Computed values

DFT-LDA predicts that a CuInP2S6-type monolayer of CuGaP2Se6 at the transition state of uniform reversal with its dipole like the polar form's (the polar form is taken with its dipole pointing up, in an applied vertical field D/ε0, positive upward, atoms held fixed) (remark: not checked against measurements) has an energy relative to its polar form at 2 V/nm of 27.10 meV per 10-atom cell.